Simulation summary

Q: What does TASK give for interstitial O near the GeO₂/Ge(001) interface (distance to interface 1 = 5.2 Å, in a-GeO₂, local coordination 1 Ge + 1 O at q = 0, 2 Ge at q = -2) (remark: one site in one model; one charge is only metastable; the defect moves or rebonds away from this site; its depth differs with its charge; the same calculation in HSE06 missed its lab check)?
A: The (0/-2) charge transition level above the Ge VBM is -0.08 eV.

Task: estimate the TASK result for a Ge vacancy near the interface of Al2O3 on Ge(001) (3.3 Å into the Ge from interface 1, the upper (001) face of Ge against Al2O3, at a site bonded to 4 Ge) (remark: one site in one model; not converged with the cell's size; the same calculation in HSE06 missed its lab check).
Answer: (-2/-3) charge transition level above the Ge VBM 0.69 eV

Task: estimate the r2SCAN meta-GGA result for interstitial H near the HfO₂/Ge(001) interface (d = 5.3 Å into Ge, interface 2, lower Ge (001)/HfO₂, q = +1: bonded to 2 Ge, q = -1: bonded to 1 Ge) (remark: one site in one model; a metastable level in HSE06; its depth differs with its charge; the same calculation in HSE06 missed its lab check).
Answer: (+1/0) charge transition level above the Ge VBM 0.26 eV

Task: estimate the HSE06 hybrid DFT result for a Ge monovacancy near the interface between SiO₂ and Ge(001) (0.8 Å into the Ge from interface 1, at a site bonded to 2 Ge + 2 O) (remark: one site in one model; a metastable level; the defect moves or rebonds away from this site; a nearby site is lower; a lower state of another sort isn't counted; includes a wider rearrangement of the stack; not converged with the cell's size; this method missed its lab check).
Answer: (-2/-3) charge transition level above the Ge VBM 0.54 eV, E_c − E(-2/-3), Ge 0.13 eV, (-2/-3) charge transition level above the VBM of amorphous SiO₂ 3.92 eV and energy from the -2/-3 transition level up to the amorphous SiO₂ CBM 3.55 eV

Task: estimate the TASK result for interstitial H near the interface of pseudomorphic Ge on Si(001) (0.0 Å into the Si from interface 1, bonded to 1 Ge + 1 Si at charge +1, bonded to 1 Si at charge -1) (remark: one site in one model; a metastable level in HSE06; the same calculation in HSE06 missed its lab check).
Answer: (+1/0) charge transition level above the Ge VBM 0.01 eV